First-principles data

Within r2SCAN+rVV10, FrZnBi (space group P-6m2) is found to have a plasma frequency of 0.62 eV, a rms Fermi velocity of 6.17 ×10⁵ m/s, a lowest plasma frequency of 0.06 eV, a highest plasma frequency of 0.76 eV and a resistivity times mean free path along best axis of 803 ×10⁻¹⁶ Ω m².
RhCr2Te6 (space group P-31m, trigonal) was studied in r2SCAN+rVV10, where its plasma frequency equals 2.70 eV, its rms Fermi velocity equals 3.76 ×10⁵ m/s, its resistivity times mean free path equals 28.2 ×10⁻¹⁶ Ω m², its lowest plasma frequency equals 1.74 eV, its highest plasma frequency equals 3.07 eV and its resistivity times mean free path along best axis equals 21.9 ×10⁻¹⁶ Ω m².
InRhBa (space group P213, cubic) was studied in DFT-r2SCAN, where its plasma frequency equals 1.99 eV, its rms Fermi velocity equals 2.87 ×10⁵ m/s and its resistivity times mean free path equals 37.8 ×10⁻¹⁶ Ω m².
Within DFT-r2SCAN, Pt3Rh13 (space group Amm2, orthorhombic) is found to have a plasma frequency of 7.32 eV, a rms Fermi velocity of 4.75 ×10⁵ m/s, a resistivity times mean free path of 4.76 ×10⁻¹⁶ Ω m², a lowest plasma frequency of 6.83 eV, a highest plasma frequency of 7.60 eV and a resistivity times mean free path along best axis of 4.47 ×10⁻¹⁶ Ω m².
MnYSi2 (space group Pnma, orthorhombic) was studied in DFT-r2SCAN, where its plasma frequency equals 2.04 eV, its rms Fermi velocity equals 2.12 ×10⁵ m/s, its resistivity times mean free path equals 27.9 ×10⁻¹⁶ Ω m², its lowest plasma frequency equals 1.90 eV, its highest plasma frequency equals 2.16 eV and its resistivity times mean free path along best axis equals 25.4 ×10⁻¹⁶ Ω m².
Within DFT-r2SCAN, TaW7 (space group Im-3m) is found to have a plasma frequency of 7.03 eV, a rms Fermi velocity of 9.53 ×10⁵ m/s and a resistivity times mean free path of 10.2 ×10⁻¹⁶ Ω m².
AuAg6Pt (space group P4/mmm, tetragonal) was studied in DFT-r2SCAN, where its plasma frequency equals 6.66 eV, its rms Fermi velocity equals 11.5 ×10⁵ m/s, its resistivity times mean free path equals 13.5 ×10⁻¹⁶ Ω m², its lowest plasma frequency equals 6.65 eV, its highest plasma frequency equals 6.68 eV and its resistivity times mean free path along best axis equals 13.4 ×10⁻¹⁶ Ω m².
Sc2Pt3Cu3 (space group Pmmm) was studied in DFT-r2SCAN, where its plasma frequency equals 4.22 eV, its rms Fermi velocity equals 4.73 ×10⁵ m/s, its resistivity times mean free path equals 14.3 ×10⁻¹⁶ Ω m², its lowest plasma frequency equals 3.79 eV, its highest plasma frequency equals 4.44 eV and its resistivity times mean free path along best axis equals 12.9 ×10⁻¹⁶ Ω m².
AlGa4Fe (space group I4/mcm, tetragonal) was studied in DFT-r2SCAN, where its plasma frequency equals 3.98 eV, its rms Fermi velocity equals 5.49 ×10⁵ m/s, its resistivity times mean free path equals 18.8 ×10⁻¹⁶ Ω m², its lowest plasma frequency equals 3.50 eV, its highest plasma frequency equals 4.81 eV and its resistivity times mean free path along best axis equals 14.3 ×10⁻¹⁶ Ω m².
Within DFT-r2SCAN, Al2Ga6Mg (space group C2/c, monoclinic) is found to have a plasma frequency of 5.15 eV, a rms Fermi velocity of 8.18 ×10⁵ m/s, a resistivity times mean free path of 16.2 ×10⁻¹⁶ Ω m², a lowest plasma frequency of 4.21 eV, a highest plasma frequency of 6.34 eV and a resistivity times mean free path along best axis of 11.4 ×10⁻¹⁶ Ω m².
Al4RuCo3 (space group P4/mmm, tetragonal) was studied in DFT-r2SCAN, where its plasma frequency equals 3.93 eV, its rms Fermi velocity equals 5.37 ×10⁵ m/s, its resistivity times mean free path equals 18.2 ×10⁻¹⁶ Ω m², its lowest plasma frequency equals 3.82 eV, its highest plasma frequency equals 3.98 eV and its resistivity times mean free path along best axis equals 17.4 ×10⁻¹⁶ Ω m².
Within DFT-r2SCAN, PtHfSi2 (space group Cmcm, orthorhombic) is found to have a plasma frequency of 3.36 eV, a rms Fermi velocity of 6.70 ×10⁵ m/s, a resistivity times mean free path of 31.3 ×10⁻¹⁶ Ω m², a lowest plasma frequency of 2.63 eV, a highest plasma frequency of 3.76 eV and a resistivity times mean free path along best axis of 24.9 ×10⁻¹⁶ Ω m².
CoFe2Si (space group P4mm, tetragonal) was studied in DFT-r2SCAN, where its plasma frequency equals 3.52 eV, its rms Fermi velocity equals 4.31 ×10⁵ m/s, its resistivity times mean free path equals 17.8 ×10⁻¹⁶ Ω m², its lowest plasma frequency equals 0.78 eV, its highest plasma frequency equals 4.27 eV and its resistivity times mean free path along best axis equals 12.1 ×10⁻¹⁶ Ω m².
Within DFT-r2SCAN, MnTi4 (space group I4/m, tetragonal) is found to have a plasma frequency of 3.21 eV, a rms Fermi velocity of 2.42 ×10⁵ m/s, a resistivity times mean free path of 12.3 ×10⁻¹⁶ Ω m², a lowest plasma frequency of 2.73 eV, a highest plasma frequency of 3.99 eV and a resistivity times mean free path along best axis of 7.95 ×10⁻¹⁶ Ω m².
Within DFT-r2SCAN, Ag7Mg (space group Fm-3m, cubic) is found to have a plasma frequency of 8.70 eV, a rms Fermi velocity of 13.6 ×10⁵ m/s and a resistivity times mean free path of 9.08 ×10⁻¹⁶ Ω m².
Within DFT-r2SCAN, EuCo2As2 (space group I4/mmm) is found to have a plasma frequency of 3.54 eV, a rms Fermi velocity of 3.99 ×10⁵ m/s, a resistivity times mean free path of 16.0 ×10⁻¹⁶ Ω m², a lowest plasma frequency of 3.31 eV, a highest plasma frequency of 3.97 eV and a resistivity times mean free path along best axis of 13.3 ×10⁻¹⁶ Ω m².